DFT results

Al (Fm$\bar{3}$m), random distribution of Pt on the Al sublattice, 12.0 per 100 lattice sites / PBEsol / shortest distance from Pt to the nearest Pt: 2.86 Å / shortest distance from Pt to the nearest Al: 2.54 Å / shortest distance from Al to the nearest Al: 2.66 Å